Simulation summary

- Fe₂Ge₃Mn [Cmmm], Al substituting for Ge (site 2 of 2), site fraction 1/18: r²SCAN N(E) within ~0.4 eV of E_F 0.510 states/eV per atom, spin polarization ratio near the Fermi energy 11.64 %, total magnetic moment per cell 37.7 μB, largest local magnetic moment (spin contribution) 2.729 μB
- BaGe₆Ir₄ [I4̄2m], neutral Ir vacancy defect, 33 atoms per supercell: HSE06 N(E) within ~0.4 eV of E_F 0.213 states/eV per atom
- Sc4BiSe2 [P21/m], Sn substituting for Bi, 1 in 4: r²SCAN N(E) within ~0.4 eV of E_F 0.624 states/eV per atom
- CaSn₂SrZn₂ [P3m1]: r²SCAN N(E) within ~0.4 eV of E_F 0.125 states/eV per atom